Simulation summary

bare RuAl(110), surface Ru atom (bonded to H, 6 Al and 4 Ru, and to C of the adsorbate; 0.1 Å above the adsorbate-free surface's top heavy atom; one of 3 alike) beside reacted (benzene)(1,3-cyclohexadiene)ruthenium (split into C12H13Ru (on Al and Ru) and H (on Ru)), coverage 1.00 per nm²; PBEsol ΔSCF on r²SCAN+rVV10 geometries (remark: its lab check passed, but had no case like this; other products may be lower); Ru 3d5/2 core-level shift with respect to the substrate line 0.35 eV